Simulation summary

Formula; Symmetry; Theory; ΔEf [eV/atom]
rhombohedral NaSr3SbO6; R-3c; r2SCAN meta-GGA; -2.59
cubic Rb2LiGdH6; Fm-3m; r2SCAN meta-GGA; -0.32
CoIr14Ga16; Fm-3m; r2SCAN meta-GGA; -0.42
orthorhombic InNbWO6; Ima2; r2SCAN+U; -2.32
monoclinic KCu6O8; C2/m; r2SCAN+U+rVV10; -0.67
LuMn26Co27; Pm-3m; r2SCAN meta-GGA; -0.10
tetragonal Zr2MnGe2; P4/mbm; r2SCAN meta-GGA; -0.70
triclinic Bi8As8O23; P1; r2SCAN+rVV10; -1.35